Computed values

compound & space group & case & theory & trap level E$_t$ − E$_v$ (0/−) [eV] & trap depth E$_c$ − E$_t$ (0/−) [eV] \\
\hline
Cd2 Hg1 Te3 & No. 36 & Li$_\text{Cd}$ defect & r²SCAN+rVV10 with HSE06 band edges & 0.04 & 1.02 \\